At the r2SCAN level, Ge on Al's site at the Sb core of the 30° Shockley partial in cubic AlSb in F-43m (Burgers vector 1/6⟨112⟩, line along ⟨110⟩, glide plane (111), core structure: glide set, with its core atoms paired along the line, one defect per 17.5 Å of line) shows a distance between Ge and its closest neighboring atom at the core, charge -1 of 2.61 Å, a Löwdin Q(Ge), core site, charge state -1 of -0.04 e, a distance of the lowest-energy site from the dislocation core centre, charge state -1 of 3.6 Å and an excess Voronoi volume, in the undecorated dislocation core, of the lowest-energy site for defect charge -1 of 0.1 %. At the r2SCAN level, an extra Ge atom in amorphous Ta2O5 (charge +1, mean over cells' lowest sites) (remark: this method missed its lab check; a learned potential made the glass; charge or spin leaves the guest in some cells) shows a distance between Ge and the closest atom of 1.91 Å.